{"compound": "Cu₃Se₂", "space_group": "R32, No. 155", "system": "on the lattice of Pd3Se2", "method": "r2SCAN meta-GGA", "electronic DOS in a window of about ±0.2 eV centered on the Fermi energy [states/eV per atom]": 1.004, "direction-averaged Drude plasma frequency [eV]": 2.415, "intraband plasma frequency ωp (E ∥ ab) [eV]": 2.407, "Drude ħω_p (c-axis component) [eV]": 2.431, "orientation-averaged ρλ product [10⁻¹⁶ Ω m²]": 14.67, "(ρλ)_ab [10⁻¹⁶ Ω m²]": 16.04}
{"compound": "Hf₂IrAl₃", "space_group": "R-3m, No. 166", "method": "OFR2", "electronic DOS in a window of about ±0.2 eV centered on the Fermi energy [states/eV per atom]": 0.576}
{"compound": "Hf₂IrSi₂", "space_group": "Immm, No. 71", "method": "r2SCAN+rVV10", "electronic DOS in a window of about ±0.2 eV centered on the Fermi energy [states/eV per atom]": 0.499}
{"compound": "Ru₇Al", "space_group": "Fm-3m, No. 225", "method": "r2SCAN+rVV10", "electronic DOS in a window of about ±0.2 eV centered on the Fermi energy [states/eV per atom]": 1.111}
{"compound": "ordered InP₀.₂₅Sb₀.₇₅", "space_group": "R3m, No. 160", "system": "on the lattice of Ga4PSb3", "method": "r2SCAN meta-GGA", "electronic DOS in a window of about ±0.2 eV centered on the Fermi energy [states/eV per atom]": 0.025}
{"compound": "Co2Sn2Ge", "space_group": "P-3m1", "method": "rMS-RPBEl", "electronic DOS in a window of about ±0.2 eV centered on the Fermi energy [states/eV per atom]": 0.595}
{"compound": "ordered Ta₁.₅Nb₁.₅Ir", "space_group": "R32, No. 155", "method": "HSEsol+SOC", "electronic DOS in a window of about ±0.2 eV centered on the Fermi energy [states/eV per atom]": 0.325}
{"compound": "Ru₂Ag", "space_group": "R32, No. 155", "method": "HSE06 hybrid DFT", "electronic DOS in a window of about ±0.2 eV centered on the Fermi energy [states/eV per atom]": 0.861}
{"compound": "ScNi₄Cu", "space_group": "F-43m, No. 216", "system": "at 4 GPa", "method": "WC", "electronic DOS in a window of about ±0.2 eV centered on the Fermi energy [states/eV per atom]": 1.024}
{"compound": "Sn₂AsSe", "space_group": "R-3m, No. 166", "system": "on the lattice of Sn2AsTe", "method": "r2SCAN meta-GGA", "electronic DOS in a window of about ±0.2 eV centered on the Fermi energy [states/eV per atom]": 0.577, "mean carrier speed at the Fermi energy [10⁵ m/s]": 6.380, "direction-averaged Drude plasma frequency [eV]": 5.419, "intraband plasma frequency ωp (E ∥ ab) [eV]": 5.588, "Drude ħω_p (c-axis component) [eV]": 5.065, "orientation-averaged ρλ product [10⁻¹⁶ Ω m²]": 12.37}
{"compound": "Ba₃InO", "space_group": "Pm-3m, No. 221", "system": "+3% biaxial strain in the (001) plane, other dimensions held", "method": "DFT (PBEsol)", "electronic DOS in a window of about ±0.2 eV centered on the Fermi energy [states/eV per atom]": 0.965, "direction-averaged Drude plasma frequency [eV]": 3.077, "intraband plasma frequency ωp (E ∥ ab) [eV]": 3.073, "Drude ħω_p (c-axis component) [eV]": 3.085, "orientation-averaged ρλ product [10⁻¹⁶ Ω m²]": 17.17, "(ρλ)_ab [10⁻¹⁶ Ω m²]": 17.35}
{"compound": "HfMo₃N₄", "space_group": "Pm-3m, No. 221", "method": "DFT-LDA", "electronic DOS in a window of about ±0.2 eV centered on the Fermi energy [states/eV per atom]": 0.752}